First-principles data

compound; space group; system; functional; remark; result
orthorhombic In2AlN2As; Imm2, orthorhombic; neutral missing aluminum atom, 30-atom cell, from the pure elements; HSE; doubtful: it includes the strain energy of another functional's geometry; formation energy 4.69 eV
orthorhombic Mg2PdO4; Imma, orthorhombic; calcium-for-magnesium substitution (6-fold site), 1 in 16; HSE; doubtful: it includes the strain energy of another functional's geometry; ΔE_sub 0.43 eV
trigonal In5GaAs3Sb3; P3m1, trigonal; neutral missing indium atom (site 1 of 5), 36-atom cell, from the pure elements; optPBE-vdW; doubtful: it includes the strain energy of another functional's geometry; formation energy 0.77 eV
orthorhombic Sc3AsS2; Immm, orthorhombic; neutral sulfur self-interstitial, 30-atom cell, from the pure elements; PET-OMat-S (machine-learned potential); -; formation energy 2.49 eV